{"formula": "rhombohedral TiNb2In2", "sg": "R-3m, no. 166", "xc": "r²SCAN", "magnetic moment [μ_B/atom]": 0.10}
{"formula": "Rb3MoF8", "sg": "Cmc21", "xc": "r2SCAN+U", "magnetic moment [μ_B/atom]": 0.08}
{"formula": "monoclinic Ti3Co5P4", "sg": "Pm, no. 6", "xc": "r²SCAN", "magnetic moment [μ_B/atom]": 0.32}
{"formula": "Rb2AcPuTe4", "sg": "P2/m", "xc": "r2SCAN+rVV10", "magnetic moment [μ_B/atom]": 0.00}
{"formula": "Tl3LaCe2Se6", "sg": "C2/m", "xc": "r2SCAN+rVV10", "magnetic moment [μ_B/atom]": 0.00}
{"formula": "CsYMnCl6", "sg": "P312", "xc": "r2SCAN+U+rVV10", "magnetic moment [μ_B/atom]": 0.56}
{"formula": "monoclinic BaCr(AsO4)2", "sg": "C2/m, no. 12", "xc": "r2SCAN+U", "magnetic moment [μ_B/atom]": 0.00}
{"formula": "trigonal discandium carbide", "sg": "P-31m, no. 162", "xc": "r²SCAN", "magnetic moment [μ_B/atom]": 0.03}